Computed values

Ba4Zr3TiO12 (space group P4/mmm) by r2SCAN → bulk modulus (K) 166 GPa